Compound & Space group & Case & Functional & Remark & γ$_{surf}$ [J/m^2] \\
\hline
CdAl$_2$Se$_4$ & Fd$\bar{3}$m & (100) surface plane & r2SCAN & may be polar & 0.6 \\
PrCuGe2 & Cmcm & (111) surface & r2SCAN+rVV10 & - & 1.2 \\